Calculated properties

[PET-OMat-S (machine-learned potential)] Cr3Pt (P63/mmc): energy relative to the Pm-3n structure = -8.200 meV/atom
[DFT (PBE)] GaIn3N4 (Pm, monoclinic), +1.5% (001) biaxial strain: longest distance from N to its first shell of neighbours = 2.236 Å, strain normal to the (001) plane = -1.173 %
[PBE+D3(BJ)] InB3N2P2 (Cm, monoclinic): volume = 13 Å³/atom
[DFT (PBE)] HfSn2GeSb4 (Cm, monoclinic) (remark: doubtful): density of states within about 0.2 eV of the Fermi level = 0.156 states/eV per atom